DFT results

| Crystal | Case | Method | Remark | Result |
|---|---|---|---|---|
| Ru(10-10) slab with a single Ge-for-Ru substitution at 0.7 Å depth | Ge relaxes off the site | BEEF-vdW on rescaled rev-vdW-DF2 geometries | the same calculation in rev-vdW-DF2 missed its lab check on pure metals | substitution energy (Ge taken from solid Ge, Ru returned to solid Ru) -1.18 eV; segregation energy (from the like site 4.6 Å deep, negative if this site is favored) -1.44 eV |
| W(100) slab with a single O-for-W substitution at 3.1 Å depth | O relaxes off the site | RPBE on rescaled rev-vdW-DF2 geometries | the same calculation in rev-vdW-DF2 missed its lab check on pure metals | substitution energy (O taken from gaseous H2O minus H2, W returned to solid W) 3.41 eV; segregation energy (from the like site 4.6 Å deep, negative if this site is favored) -0.38 eV |